First-principles data

1. GeAsSe in Pnna, P_Se center: HSE06 distance from the P atom to its nearest neighbour, Ge (charge +1) 2.31 Å, displacement of the P atom from the lattice site (charge +1) 0.79 Å, distance from the P atom to its nearest neighbour, Ge (charge 0) 2.30 Å, displacement of the P atom from the lattice site (charge 0) 0.21 Å, distance from the P atom to its nearest neighbour, Ge (charge -1) 2.26 Å, displacement of the P atom from the lattice site (charge -1) 0.16 Å